First-principles data

methylated a-SiO2 slab modeling SiOCH, bearing 2.8 Si-CH3 groups and 1.4 OH groups per nm², reaction O-H* + Ru(acac)2(CO)2 → O-Ru(acac)(CO)2* + Hacac (Ru(acac)2(CO)2 = bis(acetylacetonato)dicarbonylruthenium), 1.45 nm² surface unit cell, gas-phase pressure of 10 Pa | transition-state theory on rev-vdW-DF2//r2SCAN+rVV10 (remark: this method missed its lab check on sticking probabilities; one patch of a glass that a learned potential made; the product can fall back, so it assumes a further step that takes 1 s; the slab may have a lower form) | log₁₀ of the net reaction rate per surface site (s⁻¹) at 150 °C, side reactions ignored: -10.5 | log₁₀ of the net reaction rate per surface site (s⁻¹) at 250 °C, side reactions ignored: -8.2 | log₁₀ of the net reaction rate per surface site (s⁻¹) at 350 °C, side reactions ignored: -6.8 | log₁₀ of the net reaction rate per surface site (s⁻¹) at 450 °C, side reactions ignored: -5.9